hybrid DFT (HSE06) predicts that the self-trapped-hole peroxide state (q = +2) in amorphous InGaZnO₄ quenched at 3 K/ps (on atoms within a few Å of an O site at the VBM, initially bonded to Ga (1.82 Å), Zn (1.89 Å) and Zn (1.90 Å), E_F at the CBM, relative to the pristine film) (remark: a learned potential made the glass; not checked against measurements, and a related check on crystals missed; one site in one model) has an E_f (q = +2) of 3.45 eV. PBEsol + Kubo-Greenwood predicts that non-crystalline VSi₂ (liquid-quenched, without atomic vibrations) (remark: the same calculation in r2SCAN missed its lab check on glasses; such Si-rich glasses come out far too low; not fully relaxed; a learned potential made the glass) has a residual resistivity ρ_0 of 198 μΩ-cm. transition-state theory with Eckart tunneling on ωB97M-V//ωB97X-D3(BJ) gives the gas-phase reaction Ru(C2H5)Cp(CO) + SiH3OH → RuH(OSiH3)(C2H5)Cp(CO) (second reactant: a molecular model of a lone silanol, in its smallest model; surface modeled: silica) (remark: not checked against measurements) a base-10 logarithm of the limiting high-pressure rate constant k_∞ in cm³ molecule⁻¹ s⁻¹ at 100 °C of -26.9, a base-10 logarithm of the limiting high-pressure rate constant k_∞ in cm³ molecule⁻¹ s⁻¹ at 200 °C of -24.4, a base-10 logarithm of the limiting high-pressure rate constant k_∞ in cm³ molecule⁻¹ s⁻¹ at 300 °C of -22.8 and a base-10 logarithm of the limiting high-pressure rate constant k_∞ in cm³ molecule⁻¹ s⁻¹ at 400 °C of -21.6. DFT (r2SCAN) gives an ordinary bond between two Si atoms near the boundary between SiO₂ and Si₀.₇₅Ge₀.₂₅(001) epitaxially strained to Si (1.6 Å into the Si0.75Ge0.25 from interface 1, total charge 0, reaction: Si-Si + H2 → Si-H + H-Si) (remark: one path at one site in one model; the reactants have a lower arrangement; not checked against measurements) an E_IS relative to neutral site + H₂(g) of 0.81 eV. PBE0-D3(BJ)//ωB97X-D3(BJ) predicts that the gas-phase ion-pair formation e⁻ + Hf(NMe2)(OMe) → Hf(OMe)⁺ + NMe2⁻ + e⁻ (remark: not checked against measurements) has a reaction threshold energy from thermochemistry at 0 K of 9.49 eV. rev-vdW-DF2 on r2SCAN+rVV10 geometries predicts that one Ar atom in low-density non-crystalline SiO₂ (at one supercell's bottleneck, ringed by 9 Si and 9 O atoms and centred 2.61 Å from the nearest atom of the empty host, with a closest Ar–O contact of 2.83 Å) (remark: not checked against measurements; the glass is a bond-switching model) has an activation energy for permeation, from the gas phase to the top of the easiest path through the glass of 0.15 eV and a diffusion activation energy E_D (maximum along the most favourable pathway through the glass, measured from the most stable site) of 0.35 eV. CCSD(T)//ωB97X-D3(BJ) gives the gas-phase dissociative electron attachment e⁻ + Si(vinyl)Cl2 → Si(vinyl)Cl + Cl⁻ (remark: not checked against measurements) a reaction threshold energy from thermochemistry at 0 K of -0.35 eV. r2SCAN+rVV10 predicts that a free-standing (001) film of 6 cation layers cut from non-polar orthorhombic (Pbcn) Hf0.5Zr0.5O2 (indexed on a 5.0 × 5.7 × 5.2 Å cell, Hf and Zr in alternate planes, with 1 H2O taken up on each face per 28 Å² cell) (remark: not checked against measurements; sensitive to the arrangement of H) has an unsigned vacuum potential jump ΔV_vac between opposite faces of 0.00 eV and an IP − IP_bare (each from the bulk valence band edge and averaged over both faces) of -0.87 eV. ωB97X-D3(BJ) predicts that gaseous SnH(NMe2)2⁺ (singlet, cation of: bis(dimethylamido)hydridotin) has a Sn(center)–H(ligand) distance of 1.676 angstrom, a Sn(center)–N(ligand) distance of 1.930 angstrom, an angle H-Sn-N of 119 degrees and a N–Sn–N angle of 123 degrees. r2SCAN ΔSCF gives the O atom (of those within 4 Å) whose 1s level changes most at an O vacancy holding one H (charge +1) in non-crystalline In-Ga oxide of metal composition In:Ga = 2:1 (remark: not checked against measurements; a learned potential made the glass; some sites include a lasting rearrangement of the glass) an O 1s ΔBE spread (1σ over 5 sites) of 0.42 eV. transition-state theory on optB88-vdW//r2SCAN+rVV10 gives aniline adsorbed on bare WC(0001), ending in W (0.88 nm² cell) (remark: not checked against measurements) an Arrhenius E_des for intact molecular desorption at 250 °C of 2.91 eV, a 150 °C rate constant for desorption as the intact molecule, as log10(k/s⁻¹) of -15.3, a 250 °C rate constant for desorption as the intact molecule, as log10(k/s⁻¹) of -8.6, a 350 °C rate constant for desorption as the intact molecule, as log10(k/s⁻¹) of -4.2 and a 450 °C rate constant for desorption as the intact molecule, as log10(k/s⁻¹) of -0.9. PBEsol on rescaled r2SCAN geometries gives a suspended 1.69 nm diameter [110]-oriented nanowire of Ir (space group Fm3̄m) (periodic cell of 43 atoms, current parallel to the wire, at 300 K) (remark: not checked against measurements; the k-mesh may miscount a channel) a conductance in the ballistic limit of 44.4 G₀, a Sharvin conductance per unit cross section G_Sh/A of 1.54 ×10¹⁵ S/m², a ballistic conductance per area normalized to the bulk value of 0.753 and a conductivity relative to bulk at the same constant relaxation time of 0.435. r2SCAN + T-matrix and Boltzmann transport gives P substituting for Ga (P(Ga)) in alpha-Ga₂O₃ (charge state +2, free-carrier scattering neglected, defect concentration 1 × 10²⁰ cm⁻³, directionally averaged) (remark: this method missed its lab check on dopants that give free carriers; the defect's scattering is probably a little low) a phonon thermal conductivity at 300 K with mean free paths limited to 20 nm by boundary scattering of 5.47 W m-1 K-1, a phonon thermal conductivity at 300 K with mean free paths limited to 100 nm by boundary scattering of 8.40 W m-1 K-1 and a phonon thermal conductivity at 300 K with mean free paths limited to 1000 nm by boundary scattering of 12.5 W m-1 K-1. transition-state theory on rev-vdW-DF2//r2SCAN+rVV10 gives the reaction Ru(tmm)(CO)3 → Ru(CO)3* + tmm* (Ru(tmm)(CO)3 = tricarbonyl(trimethylenemethane)ruthenium) at a full inhibitor layer of aniline (bound by aniline → C6H6N* + ½ H2; 5.4 per nm²), less one molecule per cell, on bare Cu(111) (1.48 nm² cell, gas at 10 Pa) (remark: not checked against measurements; the top may be a constrained point on the way into the layer; with estimated vibrations) an E_a(from adsorbed state, 250 °C) in the Arrhenius rate law of 2.94 eV, a lg(k/s⁻¹) for the reaction starting from the adsorbed state, 250 °C of -15.0, a log10(k_−1/s⁻¹) for the reverse step at 250 °C of 4.4 and a log10 of the gross forward rate per site in s⁻¹ at 250 °C, not corrected for the reverse reaction of -25.4. hybrid DFT (HSE06) gives an O atom (bonded to 1 Si at 1.69 Å and 2 Sn at 2.05 to 2.08 Å; 0.7 Å into the rutile SnO2 from the interface) in a stack of amorphous SiO2 on rutile SnO2(101) (remark: one small model of the interface) a ground-state intrinsic atomic orbital charge q_IAO of O of -0.89 e. PBE0-D3(BJ)//ωB97X-D3(BJ) gives an intermediate of the gas-phase reaction Al(CH3CH(CH3)O)(CH3)2 + Si(OH)(OSiH3)3 → Al(CH3)2(OH) + Si(OSiH3)3(OCH(CH3)2) (singlet, with both the old and the new bonds; second reactant: a molecular model of a lone silanol; surface modeled: silica) (remark: not checked against measurements) a H − H(separated reactants) at 298 K of -114.0 kJ/mol. RPBE//rev-vdW-DF2 gives Ti(CH₃CH(CH₃)O)(NH₂)(ads) on TiN(100) (N/Ti termination) (remark: the same calculation in rev-vdW-DF2 missed its lab check) a formation energy w.r.t. Ti(s) + CH₄(g) + H₂O(g) + NH₃(g) + H₂(g) of 1.35 eV. rev-vdW-DF2 predicts that splitting of chemisorbed (CH₃)₃CNH₂ into adsorbed (CH₃)₃CNH and a hydrogen adatom on Si-terminated Mo₅Si₃(110) has a d(N–H) at the transition state for the bond being cleaved of 1.46 angstrom, a magnitude of the imaginary frequency at the transition state in the rigid-slab approximation of 1200 1/cm, a q_ads(TS), net Bader charge of -0.27 e and a zero-point energy correction to the forward activation energy of -0.17 eV. r2SCAN-D4//ωB97X-D3(BJ) gives gaseous Zr(NEtMe) (name: (ethylmethylamido)zirconium) (remark: not checked against measurements; a ground state's spin is unsure) a VIE of 5.50 eV, an adiabatic IE with rearrangement upon ionization of 5.38 eV, a VEA of 0.51 eV and an adiabatic electron affinity of 0.61 eV. B2GP-PLYP-D3(BJ)//ωB97X-D3(BJ) gives the gas-phase DEA reaction BHCl₂ + e⁻ → BCl₂⁻ + H (remark: not checked against measurements) a reaction threshold energy from thermochemistry at 0 K of 3.16 eV. HSE06 on r2SCAN geometries gives a Ga atom (bonded to 4 O at 1.84 to 1.89 Å) (the higher in coupling of 2 such) in amorphous mixed oxide of indium, gallium and zinc in the atomic proportions 2:1:3 (pristine, quenched model 2) (remark: such values missed their lab check; a learned potential made the glass) a quadrupole interaction constant C_Q of the ⁷¹Ga nucleus of 16.0 MHz. ωB97X-D3(BJ) predicts that gaseous BrO2 (name: bromine dioxide) has a harmonic frequency ω_1 (of 3 modes, lowest first) of 353 1/cm, a harmonic frequency ω_2 (of 3 modes, lowest first) of 916 1/cm and a harmonic frequency ω_3 (of 3 modes, lowest first) of 962 1/cm. binary-encounter-Bethe (BEB) theory on Hartree-Fock orbitals with an ωB97M-V threshold gives gaseous FeH (name: iron monohydride) (remark: not checked against measurements; Hartree-Fock's electronic state may differ from DFT's) a total electron-impact ionization cross section at 8 eV of 0.0850 Å², a total electron-impact ionization cross section at 10 eV of 0.527 Å², a total electron-impact ionization cross section at 12 eV of 1.00 Å², a total electron-impact ionization cross section at 15 eV of 1.76 Å², a total electron-impact ionization cross section at 20 eV of 2.71 Å² and a total electron-impact ionization cross section at 30 eV of 3.76 Å². PW6B95-D3(BJ)//ωB97X-D3(BJ) gives the gas-phase oxidative addition CuCl + H2O → CuH(OH)Cl (remark: the same calculation in ωB97M-V missed its lab check on transition metals' reaction enthalpies; a species has a lower, rearranged form; a species is a high-lying triplet, not what would really form) a ΔH_r(T = 298 K) of 237.4 kJ/mol.